| Compound | Space group | Case | Theory | E_surf [J m⁻²] |
|---|---|---|---|---|
| AlCuIrRu | P4mm | (110)-oriented surface, film 4.0 angstroms in thickness | MACE-MPA-0 (machine-learned potential) | 2.02 |